First-principles data

At the PBEsol level, Hf3Ta3Si4 (Amm2) shows a volume of 16.5 Å^3/atom.